Computed values

Formula	Symmetry	System	Method	Remark	Migration barrier (in the basal plane) [eV]	Activation energy of diffusion, formation plus migration (in the basal plane, stoichiometric crystal at 300 °C) [eV]	Saddle-point energy relative to the unreconstructed defect (in the basal plane) [eV]
Al3Zr	I4/mmm	interstitial Zr, D023 structure	RPBE	the same calculation in r2SCAN missed its lab check on diffusion in compounds; its lowest form is Zr on Al's site plus Al interstitial	1.59	5.04	1.46